Computed values

1. monoclinic Li3BrICl (Cc), +0.75% biaxial strain in the (100) plane: hybrid DFT (HSE06) theoretical Eg 5.47 eV
2. rhombohedral HfSrP2 (R-3m): DFT (r2SCAN) (remark: doubtful) ρ(300 K) 66.8 micro-ohm cm
3. tetragonal Mg4BeSe5 (I-4): DFT-PBEsol Debye temperature from elastic constants 272.9 K
4. monoclinic WTa2O8 (Cm), +2.25% biaxial strain in the (001) plane: DFT-PBEsol energy relative to the unstrained structure 23.15 meV/atom, avg. in-plane stress (+ = tension) 11.59 GPa
5. tetragonal AuNi (P4/nmm), at 8 GPa: HSEsol (remark: doubtful: the run may have ended in a false, metastable or unconverged electronic or spin state; without LO-TO splitting) highest optical phonon frequency at Γ 324 cm-1
6. Cd3Hg5S6Se2 (P3m1): r2SCAN+rVV10+SOC V/N 26.0 A^3/atom
7. CaGeF6 (Fm-3m): HSE06+BSE Eb (lowest direct exciton) 3.157 eV, spectral position of the lowest-energy bright exciton 6.564 eV, index of refraction at 589 nm (excitons included) 1.434
8. monoclinic GaAg2BSe2S2 (C2): DFT-PBEsol CBM effective mass 0.14 m0
9. β-PbO2, +1.5% uniaxial strain along [100], other dimensions held: MACE-MPA-0 (machine-learned potential) min. optical phonon freq. at Γ (imag. as negative) 79.70 cm-1
10. tetragonal ZnSrAsF (P4/nmm), on the lattice of BaZnAsF: DFT-PBEsol (remark: without LO-TO splitting) highest optical phonon frequency at Γ 256 cm-1
11. orthorhombic ordered Ge0.5Si4.5C (Pmm2): PET-MAD-S 1.6 (machine-learned potential) (remark: without LO-TO splitting) highest optical phonon frequency at Γ 656 cm-1
12. triclinic ordered MgSiPSb0.5As0.5 (P1): DFT-PBEsol longitudinal wave velocity of the polycrystalline aggregate 5.491 km s⁻¹, S-wave velocity of the polycrystalline material 2.838 km s⁻¹, Debye temperature from elastic constants 331.1 K
13. GaAl5SbAs5 (P3m1): DFT (r2SCAN) (remark: without LO-TO splitting) highest optical phonon frequency at Γ 388 cm-1
14. HfSc2Mn3Ge3 (Amm2): vdW-DF-cx electronic density of states near the Fermi level (within about 0.4 eV) 0.813 states/eV per atom, spin polarization near EF -17.80 %, maximum atom-resolved spin moment 2.794 μB
15. orthorhombic GaLa2Si (Pmc2_1): HSEsol+SOC theoretical Eg 0.00 eV
16. LuCuSnS3 (P21/m): DFT (r2SCAN) theoretical direct band gap 1.809 eV
17. monoclinic ordered SrTa0.5Nb0.5F7 (Pm), +0.75% biaxial strain in the (001) plane: PET-OMAD-S+D3(BJ) (machine-learned potential) energy relative to the unstrained structure 0.454 meV/atom, avg. in-plane stress (+ = tension) 0.735 GPa
18. rhombohedral LuH2Cl (R-3m), on the lattice of LuH2Br: HSE06+D3(BJ) theoretical Eg 2.51 eV
19. hexagonal ordered Ta0.5Nb0.5N (P-62m): hybrid DFT (HSE06) (remark: doubtful: it includes the strain energy of another functional's geometry) formation energy from the elements -1.29 eV/atom
20. rhombohedral K2H6SiO6 (R-3): DFT-PBEsol C33 55.77 GPa, C44 27.15 GPa, Hill-averaged Poisson ratio 0.331, longitudinal wave velocity of the polycrystalline aggregate 4.958 km s⁻¹, S-wave velocity of the polycrystalline material 2.491 km s⁻¹, Debye temperature from elastic constants 399.2 K
21. monoclinic ordered BePbP0.5As1.5 (C2): hybrid DFT (HSE06) average distance from Pb to its 4 nearest neighbors 2.673 Å
22. tetragonal InFeZr2 (P4/mmm): PET-OMat-S (machine-learned potential) formation energy from the elements -0.23 eV/atom
23. Zr2SiGeO8 (I-4m2): r2SCAN+D3(BJ)-ATM mean electronic dielectric constant ε∞ 4.012, directionally averaged long-wavelength refractive index 2.003, refractive index difference ne − no 0.069
24. rhombohedral LaRbSTe (R3m): PET-MAD-S 1.6 (machine-learned potential) formation energy from the elements -2.00 eV/atom